crystal & case & theory & remark & E_b (positive if bound) vs. interstitial F 7.0 Å into amorphous InGaZnO₄, E_F at the conduction band minimum of amorphous InGaZnO₄ [eV] \\
\hline
N on O's site with added F near the interface of amorphous SiO₂ on amorphous InGaZnO₄ (model 2) & depth in a-InGaZnO₄ = 3.5 Å, relative to interface 1 & r²SCAN & one site in one model; includes a wider rearrangement of the stack; not checked against measurements & -0.21 \\